* dimerized Si(100)-(2×1) slab with one Si–OH and one Si–H bond per dimer (all Si–OH on the same side of the row), band of the bend of OH bonded to Si (mixed with the Si-O stretch of OH bonded to Si; 2 modes per cell) at the reacting site before the step O-H* + Hf(NEtMe)4 → O-Hf(NEtMe)3* + HNEtMe, 1.2 nm² cell: r2SCAN+rVV10 lowest harmonic normal-mode frequency within the band 889 cm⁻¹, upper end of the band's harmonic frequency range 900 cm⁻¹
* monoclinic ZrO2 (P21/c), platinum dopant on a zirconium site (Pt_Zr), charge +2, spin 1, about C1 symmetry, nucleus: Zr with 7 O at 2.05 to 2.28 Å, 3.72 Å from the atom with the most spin: PBEsol on HSE06 geometries (remark: a lower, rearranged state exists) N↑ − N↓ in the atom's Voronoi cell 0.001 electrons
* gas-phase ion-pair formation e⁻ + AsH2(SMe) → AsH2⁻ + SMe⁺ (rearranged) + e⁻: r2SCAN-D4//ωB97X-D3(BJ) (remark: not checked against measurements) thermodynamic threshold (T = 0 K) 9.19 eV
* Ta4N5 (I4/m), cadmium dopant on a tantalum site (Cd_Ta), rich limits set by the pure elements or spontaneous vacancies, ignoring other compounds: optB86b-vdW on r2SCAN geometries (remark: not checked against measurements) solution energy of Cd under Ta-rich conditions, relative to bulk Cd 4.97 eV, solution energy of Cd under N-rich conditions, relative to bulk Cd 2.42 eV
* low-cristobalite SiO2 (101) facet terminated by single silanols at 4.9/nm², O atom (in H5O3Si2; bonded to H and O; accepting an H bond from O, donating an H bond to O) of the adsorbed product of the step O-SiH2(SiH3)* + O3 → O-SiH(SiH3)(OOOH)* (earlier: Si3H8 binds at O-H and loses SiH3 as SiH4), coverage 0.61 per nm²: r2SCAN on r2SCAN+rVV10 geometries (remark: the product may have lower forms) ground-state q_Bader(O) -0.63 e
* ZrSiO4 (I41/amd), P on O's site, with the pure elements as reservoirs: r2SCAN with HSE06 band edges (remark: not checked against measurements) defect formation energy at mid-gap 8.68 eV, favoured charge state with the Fermi energy at the middle of the band gap 1 e
* B1-phase GaN with Li occupying 16.7% and Nb occupying 16.7% of cation sites, stress-free, one quasi-random Ga32Li8Nb8N48 cell: r2SCAN+rVV10 volume per cation site 19.43 Å^3
* C (Fd-3m), substitutional nickel (Ni_C), charge -1, spin 3/2, about Td symmetry, nucleus: Ni with 4 C at 1.77 Å, part of the defect and with the most spin: PBEsol on HSE06 geometries (remark: transition-metal guests' couplings missed their lab check; the orbital term is left out, and may be large) ⁶¹Ni anisotropic hyperfine interaction constant b (A_∥ = a + 2b) 0.00 MHz
* Co monomer on Cu(100) with a quarter of the first-layer atoms replaced by Ir: r2SCAN+rVV10 (remark: the adatom is partly embedded, or the surface buckles under it; the added element's arrangement is assumed) shortest distance to an Ir atom at the most stable adsorption site 2.38 Å, height above the topmost atom of the clean surface at the most stable adsorption site 1.49 Å, Bader charge q in the most favorable site 0.27 e, magnitude of the adatom's Hirshfeld magnetic moment (spin only) at the lowest-energy site 2.19 μ_B
* zinc-blende GaAs (F-43m), arsenic–vacancy defect pair (As_Ga–V_Ga), charge -2, spin 1/2, about Cs symmetry, nucleus: As with 4 As at 2.50 to 2.58 Å, part of the defect, 2.58 Å from the atom with the most spin: HSE06 (remark: the isotropic part lacks core polarization; in a test radical the isotropic part was over 25% off the all-electron value) principal HFCC A(⁷⁵As), smallest in magnitude 2515 MHz, ⁷⁵As A-tensor principal value (second largest in magnitude) 2519 MHz, arsenic-75 hyperfine tensor eigenvalue with the largest absolute value 2567 MHz
* non-crystalline Ga-Zn oxide of metal composition Ga:Zn = 5:1, O atom (bonded to 3 Ga at 1.86 to 1.96 Å) (the 2nd highest in coupling of 3 such), defect-free, quenched sample 8: r2SCAN with semicore states (remark: such values missed their lab check; a learned potential made the glass) ¹⁷O quadrupolar coupling constant C_Q 5.94 MHz
* CuCl2(001), reaction Cu* + Cl* + Hacnac(g) → Cu(acnac)* + HCl(g) (acnac = 4-iminopent-2-en-2-olate) at a top Cu atom (originally bonded to 4 Cl), 1.67 nm² cell: rev-vdW-DF2//r2SCAN+rVV10 (remark: not checked against measurements; a lower magnetic state may exist; its electronic state is in doubt) reaction energy of the ligand's uptake 0.41 eV